DFT results

formula	space group	functional	calculated minimum direct band gap [eV]
CClN	I4mm	DSH	9.945